Computed values

formula; space group; functional; E_f [eV per atom]
HfNi3Zr2; #38; PET-OMat-S (machine-learned potential); -0.49